DFT results

Compound & Symmetry & System & lab value & Theory & Remark & Result \\
\hline
Cu2CdSnTe3S & No. 8 & - & - & r²SCAN+rVV10 & - & density 5.87 g/cm3; E_compound − E_competing phases 33 meV/atom; E_coh 3.23 eV atom⁻¹ \\
Th3BSe2 & No. 12 & - & - & r²SCAN+rVV10 & - & V/N 25.1 Å3/atom \\
Y16C7OS8 & No. 2 & nonmagnetic calculation & - & HSE06 & - & density 4.96 g/cm3 \\
SrPd4Te2 & No. 136 & - & - & r²SCAN & - & density 8.89 g/cm3; E_compound − E_competing phases 47 meV/atom; E_coh 3.95 eV atom⁻¹; D(E_F) 0.49 per eV per atom \\
(10-11)-oriented Ca2RuZn3 surface & No. 166 & - & - & r²SCAN & - & r2SCAN E_ads(N2, molecular) -1.03 eV \\
YAg16Ga8Al7Te32 & No. 82 & - & - & HSEsol & - & calculated bandgap energy 1.64 eV \\
tetragonal YSi2 & - & point defect F_i & - & r²SCAN & - & E_bind (single F interstitial) 3.03 eV; partial atomic volume of a single added F atom 11.6 Å3; ΔM_tot of the cell on adding one F atom 0.00 Bohr magnetons \\
(0001)-oriented Ca2Mg2Zn15 surface & No. 166 & - & - & r²SCAN & on the CaZn6 side of (0001), next to Ca and Zn & r2SCAN E_act for surface dissociation of H2 (gas-phase initial state) 0.393 eV; kinetic barrier to dissociation of surface-bound H2 with the r2SCAN meta-GGA 0.48 eV; r²SCAN transition state energy for dissociative chemisorption of H2 0.39 eV; final-state energy for H2 dissociation onto adjacent sites (r2SCAN) -0.59 eV \\
Cu2HgSe3 & No. 160 & - & - & r²SCAN+rVV10 & - & enthalpy of formation -0.08 eV atom⁻¹ \\
LiMgZr & No. 164 & - & - & r²SCAN & - & net magnetic moment μ 0.00 Bohr magnetons per atom \\
Tl2HgSiTe4 & I-42m & - & density 7.687 g/cm³ (tetragonal, X-ray density) & r²SCAN & - & density 7.29 g/cm3; E_compound − E_competing phases -4 meV/atom; E_coh 2.57 eV atom⁻¹ \\
K2Pb2Ge2O7 & No. 147 & - & - & G0W0 with spin-orbit coupling & - & calculated bandgap energy 5.01 eV \\
CsMgTl11 & No. 12 & - & - & r²SCAN+rVV10 & - & elongation of the Wulff polyhedron 1.03; Wulff shape flatness 1.068; Wulff area fraction of the main facet family 14 %; Wulff-shape surface energy Σγ_hkl A_hkl/ΣA_hkl 0.47 J/m²; E_f of a 5 nm nanoparticle 0.074 eV atom⁻¹; ECS sphericity 0.96 \\
GeSiS4 & No. 82 & - & - & HSE06 & - & calculated smallest direct gap 3.79 eV; calculated E_g^SOC 3.56 eV \\
zincblende GeSi & - & point defect Pd_Si & - & r²SCAN, against HSE06's band edges & - & acceptor charge transition level referenced to the VBM 0.86 eV; ionization energy of the deepest defect level, measured from the nearer band edge 0.24 eV \\
Na2SnSe3 & No. 14 & - & - & r²SCAN & - & compression modulus 16 GPa \\
LaCuO3 & No. 221 & - & - & r²SCAN+U & - & enthalpy of formation -2.25 eV atom⁻¹ \\
Cu8Ga7ZrO16 & No. 1 & - & - & r²SCAN & - & V/N 12.0 Å3/atom \\
Pb2CdTeO6 & No. 14 & - & Pb2CdTeO6 (monoclinic): density 8.932 g/cm³ (calculated from X-ray cell) & r²SCAN & - & density 8.80 g/cm3; E_compound − E_competing phases 15 meV/atom; E_coh 3.87 eV atom⁻¹ \\
Ni5(TeO3)4Br2 & No. 15 & - & - & r²SCAN+U+rVV10 & - & density 5.48 g/cm3; E_compound − E_competing phases 5 meV/atom \\
V5B6 & No. 65 & - & - & r²SCAN+rVV10 & - & V/N 8.6 Å3/atom \\
SmPd2Ge2 & No. 139 & - & - & r²SCAN & 4f moments left out & net magnetic moment μ 0.00 Bohr magnetons per atom \\
Sr2ZnS3 & Pnma & - & - & GGA-PBEsol & - & density 4.09 g/cm3; E_compound − E_competing phases 23 meV/atom \\
(10-12)-oriented Lu5Si3N surface & No. 193 & - & - & r²SCAN & - & work function Φ 2.99 eV \\